Simulation summary

GaAl5Sb6 (P3m1), neutral Sb interstitial, 36-atom cell, from the pure elements by SCAN (remark: doubtful: it includes the strain energy of another functional's geometry) -> ΔE$_{f}$ 3.23 eV
V6SiAs (Pm-3), Ge substituting for As, 1 in 4 by DFT-r2SCAN -> substitution energy E$_{sub}$ 0.65 eV
merenskyite (PdTe$_{2}$), (10-10) surface plane, 17.5 Å thick film by DFT (LDA) -> D(E) averaged from about 0.2 eV below to about 0.2 eV above E$_{F}$ 0.458 states/eV per atom
monoclinic AlNbO$_{4}$ by revPBE -> computed direct band gap 3.735 eV